DFT results

optB88-vdW//rev-vdW-DF2 run on cyclo[CCHCHCHCH] adsorbed on Si-terminated MnP-type RhSi(011) (axes b < a < c) precovered with 12.6 Si per nm², cell cross-section 1.58 nm^2 (remark: the same calculation in rev-vdW-DF2 missed its lab check on clean surfaces; the surface itself rearranges; the search may have missed a lower arrangement of the layer) finished: ΔE_form (ref. CH4(g) and H2(g)) = 5.21 eV, ΔΔE_ads vs. clean surface (positive = weaker binding) = -0.34 eV
optB88-vdW//rev-vdW-DF2 run on SiH2CH3 adsorbed on Si-terminated NbSi2(10-12) precovered with 16.9 Nb per nm², cell cross-section 1.53 nm^2 (remark: the same calculation in rev-vdW-DF2 missed its lab check on clean surfaces; the surface itself rearranges; the layer rearranges into a lower form than its reference; an adsorbed state may be short-lived; the layer is metastable) finished: formation energy referenced to gas-phase CH4, SiH4 and H2 = -1.91 eV, ΔΔE_ads vs. clean surface (positive = weaker binding) = -1.27 eV
DFT (r2SCAN) run on interstitial O2 in amorphous In-Ga-O (In:Ga = 1:5), averaged over sites adjacent to voids, E_F at the CBM, relative to O2 gas (remark: a learned potential made the glass; not checked against measurements, and a related check on crystals missed; without dispersion) finished: defect formation energy, q = 0 = 0.64 eV, defect formation energy, q = -1 = -0.19 eV, defect formation energy, q = -2 = -0.71 eV
optB88-vdW//rev-vdW-DF2 run on AlH(EtCp) adsorbed on Al-terminated Ni2Al3(10-11) (remark: the same calculation in rev-vdW-DF2 missed its lab check) finished: formation energy (reference species: Al(s), CH4(g), H2(g)) = 5.57 eV
optB88-vdW//rev-vdW-DF2 run on AlH(CH3)2Cl on η2-CuAl(001), Al/Cu termination, axes chosen so that b < c < a (remark: the same calculation in rev-vdW-DF2 missed its lab check) finished: E_form using solid Al and CH4, HCl and H2 gases as references = -2.09 eV
DFT (r2SCAN) run on oxygen vacancy near the a-Y2O3/a-SiO2 interface, depth 2.7 Å from interface 1 into amorphous Y2O3, site bonded to 4 Y, E_F at VBM(a-Y2O3), relative to gas-phase O2 molecules (remark: one site in one model; not checked against measurements) finished: formation energy (q = 0) = 6.59 eV, formation energy (q = -1) = 10.22 eV
DFT (r2SCAN) run on O_i in amorphous InGaZnO4, at a site where it rests at charge 0 as a peroxide ion, with O bonded to Ga at 1.86 Å, and O bonded to Zn at 2.01 Å, In at 2.15 Å, Fermi level at the conduction band minimum, against ½O2 (remark: a learned potential made the glass; not checked against measurements, and a related check on crystals missed; one site in one model; includes a lasting rearrangement of the glass) finished: defect formation energy, q = -2 = -1.23 eV
HISS run on one Cl atom replacing one O atom in amorphous In-Ga-Zn oxide (In:Ga:Zn atomic ratio 1:1:2), E_F = E_C, referenced to ½Cl2 and ½O2, O site with neighbors Zn (1.93 Å), Zn (2.01 Å), In (2.08 Å) and Zn (2.11 Å) in the pristine host (remark: a learned potential made the glass; not checked against measurements; one site in one model; includes a lasting rearrangement of the glass) finished: defect formation energy, q = +1 = 1.55 eV
RPBE//rev-vdW-DF2 run on SiHCl2 adsorbed on Si-terminated IrSi(011) (axes b < a < c) precovered with 5.1 F per nm², 1.57 nm² cell (remark: the same calculation in rev-vdW-DF2 missed its lab check on clean surfaces) finished: formation energy referenced to gas-phase HCl, SiH4 and H2 = -1.49 eV
optB88-vdW//rev-vdW-DF2 run on CCHCHCHCO(ads) on Ir(100) (remark: the same calculation in rev-vdW-DF2 missed its lab check) finished: formation energy referenced to gas-phase CH4, H2O and H2 = 4.78 eV
hybrid DFT (HSE06) run on oxygen vacancy near the a-La2O3/a-HfO2 interface, depth 5.8 Å from interface 2 into amorphous La2O3, site bonded to 4 La, E_F at VBM(a-La2O3), relative to gas-phase O2 molecules (remark: one site in one model; a lower electronic state wasn't relaxed; includes a wider rearrangement of the stack; not converged with the cell's size; not checked against measurements) finished: formation energy (q = 0) = 6.14 eV
r2SCAN+rVV10//rev-vdW-DF2 run on adsorbed COOH on Ru(10-15) with preadsorbed CO at 8.9 per nm², cell cross-section 1.35 nm^2 (remark: the same calculation in rev-vdW-DF2 missed its lab check on clean surfaces; the layer rearranges into a higher form than its reference, and a lower one may exist; the search may have missed a lower arrangement of the layer) finished: formation energy referenced to gas-phase H2O, CH4 and H2 = 1.36 eV, ΔΔE_ads vs. clean surface (positive = weaker binding) = 0.49 eV
PBEsol on r2SCAN geometries run on TiSi (titanium monosilicide) (No. 62), neutral V_Si defect, element-rich limits at μ_i = μ_i(pure element) or where a vacancy formation energy reaches zero, other compounds neglected (remark: not checked against measurements) finished: formation energy under Ti-rich conditions = 1.30 eV, formation energy under Si-rich conditions = 3.01 eV
r2SCAN+rVV10//rev-vdW-DF2 run on atomic Rh adsorbed on Al/Rh-terminated RhAl(110) precovered with 4.0 Al(CH3) per nm², cell cross-section 1.01 nm^2 (remark: the same calculation in rev-vdW-DF2 missed its lab check on clean surfaces) finished: formation energy with solid elemental Rh as reference = -0.47 eV, ΔΔE_ads vs. clean surface (positive = weaker binding) = -1.54 eV
r2SCAN+rVV10//rev-vdW-DF2 run on Al(C2H5)Cp adsorbed on Al-terminated D023-ZrAl3(110) (remark: the same calculation in rev-vdW-DF2 missed its lab check; some starts fell apart, so it may be short-lived) finished: formation energy (reference species: Al(s), CH4(g), H2(g)) = 6.87 eV
DFT (r2SCAN) run on hydrogen at an interstitial site near the junction of orthorhombic-phase Hf0.5Zr0.5O2(100) and amorphous SiO2, 1.8 Å into the amorphous SiO2 from interface 1, bonded to 1 O at charge +1, bonded to 1 Si at charge -1, Fermi level at the VBM of orthorhombic Hf0.5Zr0.5O2, against H2 molecules (remark: one site in one model; the H stays a proton, with its electrons on the stack's own atoms; not checked against measurements) finished: formation energy (q = 0) = 1.69 eV